DFT results

rVV10 gives Ge2C3 (space group R3m) (-3% biaxial strain in the (0001) plane, other dimensions held) an E_strained − E_unstrained of 24.62 meV per atom and a mean biaxial stress (tension positive) of -12.46 GPa.
DFT (PBEsol) gives monoclinic Ge2Bi2SeTe4 (space group Cm) (+2% biaxial strain in the (001) plane) an E_strained − E_unstrained of 5.792 meV per atom and a mean biaxial stress (tension positive) of 1.557 GPa.
DFT (PBE) gives monoclinic ZrGeSi4N8 (space group Pm) (-3.6% biaxial strain in the (001) plane) an E_strained − E_unstrained of 34.41 meV per atom and a mean biaxial stress (tension positive) of -13.13 GPa.
MACE-MPA-0 (machine-learned potential) gives tetragonal Fe7Co4Ni3 (space group P4mm) (+2.25% shear strain between [110] and [001]) an E_strained − E_unstrained of 2.412 meV per atom and a shear stress σ_s of 2.928 GPa.
CHGNet 0.3.0 (machine-learned potential) gives Ti3MoCN (space group Imm2) (+1.5% uniaxial strain along [010]) an E_strained − E_unstrained of 1.972 meV per atom and a stress along the uniaxial loading direction (positive for tension) of 3.219 GPa.
PET-OMAD-S (machine-learned potential) predicts that cubic perovskite rubidium zinc fluoride (-1% biaxial strain in the (110) plane) has an E_strained − E_unstrained of 1.229 meV per atom and a mean biaxial stress (tension positive) of -1.437 GPa.
DFT (PBEsol) predicts that a 2D form of ordered Hf0.5Zr0.5S2 (+6% biaxial strain in its plane) has an E_strained − E_unstrained of 71.03 meV per atom and a mean in-plane 2D stress (positive = tensile) of 4.509 N/m.
DFT (PBE) predicts that orthorhombic Cs2LiSbBr6 (space group Amm2) (+2.25% shear strain between [001] and [100]) has an E_strained − E_unstrained of 0.256 meV per atom and a shear stress σ_s of 0.106 GPa.
PET-OMat-S (machine-learned potential) predicts that GeSi7 (space group R3m) (+0.8% biaxial strain in the (0001) plane) has an E_strained − E_unstrained of 1.666 meV per atom and a mean biaxial stress (tension positive) of 1.591 GPa.
CHGNet 0.3.0 (machine-learned potential) predicts that chalcopyrite copper gallium sulfide (space group I-42d) (+1.2% biaxial strain in the (100) plane) has an E_strained − E_unstrained of 0.494 meV per atom and a mean biaxial stress (tension positive) of 0.310 GPa.
GFN1-xTB (tight binding) gives tetragonal InGa2As3 (space group I-4m2) (-1.2% biaxial strain in the (001) plane) an E_strained − E_unstrained of 1.677 meV per atom and a mean biaxial stress (tension positive) of -0.926 GPa.
DFT (PBE) predicts that anatase TiO2 (space group I41/amd) (+1.5% biaxial strain in the (001) plane) has an E_strained − E_unstrained of 4.301 meV per atom and a mean biaxial stress (tension positive) of 3.961 GPa.